First-principles data

Formula, Space group, Functional, Remark, Enthalpy of formation [eV atom⁻¹]
Au2 Mn1 Pt9, P4/mmm, BEEF-vdW, -, -0.1
Fe5 Ga1 Ni6, C2/m, r2SCAN, -, -0.1
SrZnO2, R-3m, PBEsol, -, -2.0
Lu1 N2 Nb1, P6₃/mmc, HSE06, doubtful: it includes the strain energy of another functional's geometry, -1.7
Co2 Nb3 Si4 V1, C2, r2SCAN, -, -0.6
Mo1 Ni2 W5, P4̄m2, LDA, doubtful: it includes the strain energy of another functional's geometry, 0.1
Cu1 Ir3 Pt4, P4/mmm, r2SCAN+rVV10, -, 0.1
Ti2RuNi2Ag5, P4/mmm, r2SCAN, -, 0.3